Simulation summary

Calculations on isolated Zr(ads) at step B (triangular microfacet) of Au(111) with transition-state theory on RPBE (remark: the same calculation in r2SCAN+rVV10 missed its lab check on barriers; the prefactor is assumed, and may be tenfold off) yield a rate per path of hopping on the terrace (25 °C) of 2.1e+11 s⁻¹.